Crystal  Symmetry  System  Functional  Remark  Result
CrWN2 (chromium tungsten nitride)  #8  niobium-for-tungsten substitution (Nb_W), sublattice concentration 1/8  MACE-MPA-0 (machine-learned potential)  -  substitution energy -1.41 eV
RhPoBr  -  neutral bromine vacancy (V_Br) in a sheet, cell size N_atoms = 36  HSE06  -  electron affinity 4.07 eV
MnPt3Cu intermetallic  #63  (001) facet, film thickness 3.9 Å  r2SCAN  not the ground state  work function 5.05 eV
AuAg3In intermetallic  #160  -  r2SCAN+rVV10  -  density of states within about 0.4 eV of the Fermi level 0.300 states/eV per atom
caesium peroxide  #64  (110) facet, film thickness 13.3 Å  MS1  doubtful: it includes the strain energy of another functional's geometry  surface energy 0.19 J/m2
Ti2TaMo6 intermetallic  #12  (001) facet, film thickness 8.2 Å  HSE06  -  calculated band gap 0.00 eV
Ga2Al intermetallic  #123  neutral native aluminum interstitial (Al_i), cell size N_atoms = 54  LDA  -  density of states within about 0.4 eV of the Fermi level 0.373 states/eV per atom
TiFePt14  P4/mmm  -  BEEF-vdW  -  density of states within about 0.4 eV of the Fermi level 1.071 states/eV per atom; spin polarisation near the Fermi level -4.14 %; largest spin moment on one atom 3.212 μB
BaGa2B2O7  Cmcm  neutral B vacancy, 24-atom cell  HSE06  -  calculated widest gap near the Fermi level 2.567 eV; calculated gap between filled and empty levels 2.545 eV; net spin moment of the cell 3 μB; largest spin moment on one atom 0.938 μB
SrAg5 intermetallic  #216  sodium-for-strontium substitution (Na_Sr), sublattice concentration 1/4  PBEsol  -  density of states within about 0.4 eV of the Fermi level 0.347 states/eV per atom
AlGa2In2As3Sb2  #8  -  PBEsol  -  formation energy -0.18 eV/atom
Pt3Co3ReMn2V3  #2  -  r2SCAN  doubtful  mean distance from Re to its 12 nearest neighbours 2.661 Å
ordered Rb0.5K2.5P  #156  (11-20) facet, film thickness 8.5 Å  PBEsol  doubtful  work function 2.24 eV
Fe3Ga2  R-3m  -  HSE06  -  magnetic moment 1.60 μB/atom
Sn3Ge2Si  #8  -  PET-OMAD-S (machine-learned potential)  without LO-TO splitting  highest zone-center phonon 350 cm-1
KCrSeTe  R3m  -  HSE06  -  calculated band gap 1.09 eV